| Crystal | Space group | System | Method | Remark | Result |
|---|---|---|---|---|---|
| Hf4ZrS9Te | P3m1 | +1.5% uniaxial strain along [11-20] | r2SCAN+D3(BJ) | - | mean transverse strain -0.288 % |
| Zn4BeSe3Te2 | Imm2 | - | DFT-PBEsol | - | lowest optical phonon at the zone centre (negative if imaginary) 44.82 cm⁻¹ |
| Al3Co4Ge | P4/mmm | -3% biaxial strain in the (001) plane | DFT-r2SCAN | doubtful | volume 11 Å³ per atom |
| Sn2GeSi | C2 | +2.4% uniaxial strain along [100] | DFT-HSE06 | doubtful | theoretical smallest direct gap 0.438 eV |
| Ga2S2Te | I41md | -0.75% biaxial strain in the (110) plane | DFT-r2SCAN | - | strain normal to the (110) plane 0.500 % |
| IrLiSe2 | R-3m | +3% biaxial strain in the (11-20) plane, other dimensions held | DFT-PBEsol | - | energy relative to the unstrained cell 13.38 meV/atom; mean in-plane stress, positive in tension 3.694 GPa |
| Pd3La4O8 | I4/mmm | - | DFT-r2SCAN | - | lowest optical phonon at the zone centre (negative if imaginary) 21.05 cm⁻¹ |
| CaSn2 | P-3m1 | - | vdW-DF2 | - | elastic constant C44 17.76 GPa; Poisson's ratio (Hill average) 0.281; longitudinal speed of sound in a polycrystal 3.399 km/s; transverse speed of sound in a polycrystal 1.876 km/s; elastic Debye temperature 192.1 K |